DFT-r2SCAN predicts that Zr4RuN4 [I4/m] has a formation energy of -1.51 eV/atom.
DFT-PBEsol predicts that YScSe [P4/nmm] has a formation energy of -1.14 eV/atom.
DFT-HSE06 gives MgHf3N [Pm-3m] (remark: doubtful: it includes the strain energy of another functional's geometry) a formation energy of -0.69 eV/atom.
DFT-r2SCAN predicts that Hf3PdCoPtAl3 [P-6] has a formation energy of -0.82 eV/atom.
WC gives Mg3Hg2S4Te [Imm2] (remark: doubtful: it includes the strain energy of another functional's geometry) a formation energy of -0.97 eV/atom.
vdW-DF-cx predicts that Ta2GeSeTe [P3m1] has a formation energy of -0.30 eV/atom.
DFT (LDA) predicts that Hf4Ru3Co [Pmmm] (remark: doubtful) has a formation energy of -0.67 eV/atom.
DFT-PBEsol predicts that ZnRhF6 [P-3] has a formation energy of -1.68 eV/atom.